DFT results

With r²SCAN+rVV10, we obtain for C2H4 on a (2×2)-O overlayer at hcp hollows on Ru(0001), θ_O = 1/4 ML (non-dissociative adsorption, θ = 0.99 nm⁻²) a q_ads (Bader, net) of -0.07 e and a ΔWF on adsorption of -0.42 eV. Calculations on AlMeCl2 adsorbed on amorphous SiO2 with 4.1 OH per nm² (coverage 0.69 per nm², intact) with r²SCAN+rVV10 (remark: one small patch, and a learned potential made the glass; the surface is metastable, as it has a lower form) yield a q_ads (Bader, net) of 0.06 e and a vacuum-level change caused by the adsorbate of 0.47 eV.